When an isolated sheet of ZnCaMg$_{4}$Cl$_{12}$ is calculated with GGA-PBEsol, the enthalpy of mixing from the two-dimensional end members Mg$_{2}$CaCl$_{6}$ and Mg$_{2}$ZnCl$_{6}$ of the same structure type is 4.894 meV/atom.